Task: estimate the DFT-r2SCAN result for a neutral Li-on-Sc antisite defect in lithium scandium titanium oxide (LiScTi2O6) (R3) (supercell of 40 atoms).
Answer: net spin moment of the cell 2 μB and largest spin moment on one atom 0.478 μB

Task: estimate the PET-OMat-S (machine-learned potential) result for a neutral Mo-site vacancy (site 1 of 3) in intermetallic Mo7Ag (P4/mmm) (32-site supercell, μ_Mo at the Mo-rich limit).
Answer: defect formation energy 1.71 eV

Task: estimate the DFT-HSE06 result for the (10-10) surface of MgAu2Ga (P63/mmc) (7.6 Å film).
Answer: theoretical band gap 0.00 eV

Q: What does r2SCAN+D3(BJ) give for a Bi substitutional on Se (site 5 of 7) in Ta2Hf2Se7Te (Pm) (1 out of 14)?
A: The lattice constant a is 6.235 Å, the lattice constant b is 3.643 Å, the lattice constant c is 12.91 Å, the mean distance from the doped site to its 3 nearest neighbours is 3.030 Å and the change in volume per atom is 0.649 %.